* TiHf4C5, (100)-oriented film, t_film ≈ 7 Å, surface ∥ parent {310}_cubic, outermost C → Si: SOGGA work function 3.83 eV
* AlAgZr, (100)-oriented film, thickness ~11 Å, Zn replacing the outermost Ag atoms: r²SCAN work function 3.62 eV
* Zn4ZrHf (100) surface in No. 71, 8.5 Å thick film: r2SCAN+SOC work function 4.50 eV
* Au5La4Ca, (110)-oriented film, t_film ≈ 10 Å, surface ∥ parent {110}_cubic, outermost Ca → Sr: r²SCAN work function 2.70 eV
* Al3ZnTi2 (10-10) surface in No. 194, 13.3 Å thick film: BEEF-vdW work function 4.32 eV
* BiUTe (001) surface in No. 129, 8.9 Å thick film: PBEsol work function 4.10 eV
* Mg2AuAg in Fm-3m, (110) surface, 18.5 Å film: r²SCAN work function 4.12 eV
* Mn3Sb2 (10-11) surface in No. 166, 4.5 Å thick film: PBEsol (remark: doubtful) work function 4.28 eV
* Hf2Ge (101) surface in No. 140, 10.2 Å thick film: PBEsol work function 3.62 eV
* Pd3Ni2 in C2/c, (110) surface, 8.2 Å film: vdW-DF-C09 work function 4.95 eV
* TaHf2S3Te3, nanosheet: HSE06 (remark: doubtful) work function 4.65 eV
* MgCa2Ba (110) surface in No. 99, 8.7 Å thick film: optPBE-vdW work function 2.81 eV